{"compound": "stannite Cu2ZnSiTe4", "space_group": "I-42m", "method": "PBEsol", "ΔHf [eV atom⁻¹]": -0.1}
{"compound": "Ce6IrO12", "space_group": "R-3", "method": "PBEsol", "ΔHf [eV atom⁻¹]": -3.1}